Computed values

crystal; functional; remark; effective work function [eV]
a-HfO₂–Hf₃Al interface; DFT-r2SCAN; "a learned potential made the glass; this method failed a lab check: effective work function on HfO₂"; 3.527
a-ZrO₂–crystalline NbVC₂ interface, interfacial oxygen 7 nm⁻²; DFT-r2SCAN; "a learned potential made the glass; this method failed its lab check"; 4.102
a-HfO₂–crystalline molybdenum interface, interfacial oxygen 2 nm⁻²; DFT-r2SCAN; "a learned potential made the glass; this method failed its lab check"; 4.158
a-ZrO₂–largely disordered Mo₃La interface, interfacial oxygen 7 nm⁻²; DFT-r2SCAN; "a learned potential made the glass; this method failed its lab check"; 3.750
a-ZrO₂–crystalline HfMoC₂ interface; DFT-r2SCAN; "a learned potential made the glass; this method failed its lab check"; 3.965
a-ZrO₂–zirconium monosilicide interface; DFT-r2SCAN; "a learned potential made the glass; this method failed a lab check: effective work function on HfO₂"; 3.743
a-ZrO₂–CoMo interface; DFT-r2SCAN; "a learned potential made the glass; this method failed a lab check: effective work function on HfO₂"; 4.124
a-ZrO₂–crystalline HfV interface, interfacial oxygen 4.5 nm⁻²; DFT-r2SCAN; "a learned potential made the glass; this method failed its lab check"; 3.405
a-ZrO₂–BaTi interface; DFT-r2SCAN; "a learned potential made the glass; this method failed a lab check: effective work function on HfO₂"; 3.554
crystalline WZrN2 on amorphous Al2O3; DFT-r2SCAN; "a learned potential made the glass; this method failed its lab check"; 4.375
a-Al₂O₃–crystalline W₃TaN₄ interface, interfacial oxygen 2 nm⁻²; DFT-r2SCAN; "a learned potential made the glass; this method failed its lab check"; 5.320
a-ZrO₂–crystalline Ti₃WC₄ interface, interfacial oxygen 7 nm⁻²; DFT-r2SCAN; "a learned potential made the glass; this method failed its lab check"; 4.008